Task: estimate the LAK ΔSCF on r2SCAN geometries result for a Ta atom (bonded to 1 O at 2.07 Å, 5 N at 2.16 to 2.33 Å and 1 Ta at 2.84 Å; bonded to the added O; 1.7 Å into the electrode from the electrode's outer plane) at interstitial O (3.2 Å into the electrode from the electrode's outer plane) in a stack of TaN(001)/a-HfO2/TaN(001) stack with 4.8 extra O atoms per nm² (remark: atoms' shifts narrowly missed their lab check; one small model of the interface; the stack has a lower, rebuilt form; includes a wider rearrangement of the stack).
Answer: Ta 4f binding-energy shift from gaseous TaF5 (Fermi-level reference for the solid, vacuum-level reference for the gas) -12.05 eV and Ta 4f XPS chemical shift from the mean line of the electrode interior in the defect-free stack -0.27 eV